Compound; Space group; Functional; Screening wavenumber [Å⁻¹]
AgC2O2; P21/c; a fit to the RPA's screening (on r²SCAN's bands); 1.38
Ag2ZnSnS4; I-42m; a fit to the RPA's screening (on r²SCAN's bands); 1.24
CdZnS2; P-4m2; a fit to the RPA's screening (on r²SCAN's bands); 1.26
defect chalcopyrite CdGa2Te4; I-4; a fit to the RPA's screening (on r²SCAN's bands); 1.15